First-principles data

r2SCAN-D4//ωB97X-D3(BJ) run on the gas-phase dissociative electron attachment e⁻ + CF2BrCF2Br → CF2BrCF2⁻ (as loosely held pieces) + Br, parent molecule: 1,2-dibromotetrafluoroethane (remark: not checked against measurements) finished: thermochemical threshold energy at 0 K = 0.21 eV
PBE0-D3(BJ)//ωB97X-D3(BJ) run on the gas-phase dissociative ionization e⁻ + SiEtF3 → SiEtF2⁺ + F + 2 e⁻ (remark: not checked against measurements) finished: thermochemical threshold energy at 0 K = 14.33 eV
ωB97M-V//ωB97X-D3(BJ) run on the gas-phase dissociative ionization e⁻ + SiCpCl → SiCl⁺ + Cp + 2 e⁻ (remark: not checked against measurements) finished: thermochemical threshold energy at 0 K = 10.35 eV
PBE0-D3(BJ)//ωB97X-D3(BJ) run on gas-phase ion-pair formation e⁻ + Hnacnac → CH3NHCCHC(CH3)NCH3⁺ + CH3⁻ + e⁻, parent molecule: N,N'-dimethyl-2,4-pentanediimine (enamine) (remark: not checked against measurements) finished: thermochemical threshold energy at 0 K = 10.25 eV
B2GP-PLYP-D3(BJ)//ωB97X-D3(BJ) run on H-atom loss on electron ionization of gaseous CF3CH=CHCF3 (products: CF3CHCCF3⁺ + H + 2 e⁻), parent molecule: (E)-1,1,1,4,4,4-hexafluoro-2-butene (remark: this method's mean absolute error is over its lab check's limit) finished: thermochemical threshold energy at 0 K = 14.68 eV
B2GP-PLYP-D3(BJ)//ωB97X-D3(BJ) run on the gas-phase dissociative electron attachment e⁻ + InCl2(StBu) → InCl2 + StBu⁻ (remark: not checked against measurements) finished: thermochemical threshold energy at 0 K = 0.96 eV
ωB97M-V//ωB97X-D3(BJ) run on gas-phase ion-pair formation e⁻ + Rh(acac)(C4H6) → Rh(acac)⁻ + 1,3-C4H6⁺ + e⁻, acac: acetylacetonato, ligand: butadiene (remark: not checked against measurements; a ground state's spin is unsure; spin-contaminated) finished: thermochemical threshold energy at 0 K = 11.09 eV
PBE0-D3(BJ)//ωB97X-D3(BJ) run on the gas-phase dissociative electron attachment e⁻ + ReO3H → ReO2H⁻ + O (remark: not checked against measurements) finished: thermochemical threshold energy at 0 K = 4.14 eV
ωB97M-V//ωB97X-D3(BJ) run on electron-induced loss of a singly charged hydrogen cation from gas-phase SbH2(SH) leaving neutral SbH(SH) and 2 free electrons (remark: not checked against measurements) finished: thermochemical threshold energy at 0 K = 16.10 eV
PBE0-D3(BJ)//ωB97X-D3(BJ) run on gas-phase electron–VOF2 collision process yielding the VOF⁺ fragment ion, a neutral F atom and 2 free electrons (remark: not checked against measurements) finished: thermochemical threshold energy at 0 K = 14.30 eV
B2GP-PLYP-D3(BJ)//ωB97X-D3(BJ) run on dissociative electron capture by gaseous PtF2 to give PtF + F⁻ (remark: not checked against measurements) finished: thermochemical threshold energy at 0 K = 1.10 eV
PBE0-D3(BJ)//ωB97X-D3(BJ) run on the gas-phase dissociative ionization e⁻ + TiCpH3 → TiH3 + Cp⁺ + 2 e⁻ (remark: not checked against measurements) finished: thermochemical threshold energy at 0 K = 12.12 eV
PBE0-D3(BJ)//ωB97X-D3(BJ) run on formation of the AsH3⁺/BCl3⁻ ion pair in electron collisions with free BCl3(AsH3) molecules (remark: not checked against measurements) finished: thermochemical threshold energy at 0 K = 9.16 eV
ωB97M-V//ωB97X-D3(BJ) run on dipolar dissociation (DD) channel e⁻ + RuO2Br2 → Br⁻ + [RuO2Br]⁺ + e⁻ (gas phase) (remark: not checked against measurements; a ground state's spin is unsure) finished: thermochemical threshold energy at 0 K = 8.93 eV
r2SCAN-D4//ωB97X-D3(BJ) run on gas-phase dissociative electron attachment e⁻ + BCpCl2 → BCl2⁻ + Cp (remark: not checked against measurements) finished: thermochemical threshold energy at 0 K = 2.22 eV
ωB97M-V//ωB97X-D3(BJ) run on gas-phase dissociative ionization e⁻ + Rh(acac)2 → Rh(acac) + acac⁺ (rearranged) + 2 e⁻, acac: acetylacetonato (remark: not checked against measurements; a ground state's spin is unsure; spin-contaminated) finished: thermochemical threshold energy at 0 K = 12.22 eV